Mg2HgZn2O5 (R3m), at 6 GPa
functional: HSEsol
calculated energy band gap: 1.13 eV

Rb3TlCl4 (I4/mmm), +3% biaxial strain in the (100) plane
functional: r2SCAN+SOC
strain-induced change in total energy: 8.092 meV/atom
average in-plane normal stress (+ tensile, − compressive): 1.118 GPa